DFT results

* y-Y₂Si₂O₇: DFT (PBEsol) (remark: without LO-TO splitting) highest zone-center phonon 1027 cm-1
* rutile GeO₂ (space group P4₂/mnm), +0.8% (001) biaxial strain: DFT (PBE) strain normal to the (001) plane -0.468 %
* InGa₂AlSb₄ (space group P1), P1 atomic arrangement with 80% mixed pairs: DFT (PBE) density 5.038 g/cm³, mean distance to the nearest neighbour 2.714 Å, lattice constant a 7.743 Å, lattice constant b 8.952 Å, lattice constant c 8.956 Å
* GeSSe (space group P3m1): optB88-vdW formation energy -0.20 eV/atom